## ZnGaCrO4 (space group Imma)
r²SCAN+U results
C44: 106 GPa
C55: 110 GPa
C66: 58.3 GPa

## Sc3Mg2Cu (space group P4/mmm)
DFT-r2SCAN results
C11: 107 GPa
C12: 26.0 GPa
C13: 51.1 GPa
C33: 62.6 GPa
C44: 54.8 GPa
C66: 29.0 GPa

## CuInSeS (space group Cc)
DFT-r2SCAN results
C46: -0.6 GPa

## CaAg2F6 (space group P-1)
r²SCAN+rVV10 results
C44: 24.9 GPa
C55: 36.1 GPa
C66: 26.4 GPa
C14: -7.8 GPa
C15: 0.5 GPa
C16: 4.0 GPa

## LaCuSeS (space group P21/c)
DFT-r2SCAN results
C11: 78.8 GPa
C12: 49.4 GPa
C13: 51.0 GPa
C22: 146 GPa
C23: 49.0 GPa
C33: 106 GPa

## La2AgF8 (space group C2/m)
DFT-r2SCAN results
C11: 117 GPa
C12: 52.7 GPa
C13: -3.0 GPa
C22: 125 GPa
C23: -5.9 GPa
C33: 69.8 GPa

## LaMgAuAl2 (space group Imm2)
DFT-r2SCAN results
C11: 124 GPa
C12: 40.0 GPa
C13: 61.1 GPa
C22: 138 GPa
C23: 54.6 GPa
C33: 116 GPa

## Nb4CuSi (space group P4/mcc)
DFT-r2SCAN results
C11: 288 GPa
C12: 142 GPa
C13: 145 GPa
C33: 294 GPa
C44: 115 GPa
C66: 99.5 GPa

## CaCu2F6 (space group C2/m)
DFT-r2SCAN results
C11: 66.3 GPa
C12: 33.0 GPa
C13: 38.2 GPa
C22: 175 GPa
C23: 35.1 GPa
C33: 81.5 GPa

## Sc2Pt (space group Pnma)
DFT-r2SCAN results
C44: 26.7 GPa
C55: 20.0 GPa
C66: 39.3 GPa

## Ti3CoC (space group Cmcm)
DFT-r2SCAN results
C11: 316 GPa
C12: 112 GPa
C13: 96.1 GPa
C22: 256 GPa
C23: 115 GPa
C33: 319 GPa

## WMnFe (space group R-3m)
DFT-r2SCAN results
C11: 415 GPa
C12: 114 GPa
C13: 99.6 GPa
C33: 364 GPa
C44: 97.0 GPa
C14: 1.4 GPa

## GaRhO3 (space group Cmc21)
r²SCAN+rVV10 results
C44: 56.9 GPa
C55: 75.8 GPa
C66: 73.9 GPa

## LaMnO4 (space group P21/c)
r²SCAN+U results
C11: 228 GPa
C12: 60.3 GPa
C13: 64.6 GPa
C22: 179 GPa
C23: 66.2 GPa
C33: 164 GPa

## Ti2In3 (space group P4/m)
DFT-r2SCAN results
C11: 149 GPa
C12: 55.0 GPa
C13: 59.8 GPa
C33: 140 GPa
C44: 67.2 GPa
C66: 48.6 GPa

## Dy8CoGa3 (space group P63mc)
DFT-r2SCAN results
C11: 101 GPa
C12: 49.2 GPa
C13: 40.9 GPa
C33: 72.9 GPa
C44: 45.6 GPa

## Hf2ON2 (space group P1)
DFT-r2SCAN results
C45: 7.8 GPa
C46: -0.6 GPa
C56: 0.0 GPa

## Sr4Sn3O10 (space group I4/mmm)
DFT-r2SCAN results
C11: 283 GPa
C12: 70.7 GPa
C13: 84.7 GPa
C33: 277 GPa
C44: 78.3 GPa
C66: 80.3 GPa

## BaPd3Al2 (space group P6/mmm)
DFT-r2SCAN results
C11: 143 GPa
C12: 59.0 GPa
C13: 77.9 GPa
C33: 178 GPa
C44: 43.3 GPa

## Mn2Co3Zn3 (space group Pmmm)
DFT-r2SCAN results
C11: 172 GPa
C12: 138 GPa
C13: 130 GPa
C22: 202 GPa
C23: 88.3 GPa
C33: 195 GPa

## Y4IrTe3 (space group Cmmm)
r²SCAN+rVV10 results
C11: 96.9 GPa
C12: 36.7 GPa
C13: 59.6 GPa
C22: 120 GPa
C23: 27.1 GPa
C33: 112 GPa

## VCo3Zn2 (space group Cmmm)
DFT-r2SCAN results
C11: 334 GPa
C12: 46.4 GPa
C13: 119 GPa
C22: 329 GPa
C23: 118 GPa
C33: 251 GPa

## Ru5GeSi4 (space group P4/mmm)
DFT-r2SCAN results
C11: 522 GPa
C12: 140 GPa
C13: 160 GPa
C33: 479 GPa
C44: 79.1 GPa
C66: 80.2 GPa

## Sc5NiCu4 (space group P4/mmm)
DFT-r2SCAN results
C11: 151 GPa
C12: 76.2 GPa
C13: 71.9 GPa
C33: 155 GPa
C44: 48.2 GPa
C66: 48.5 GPa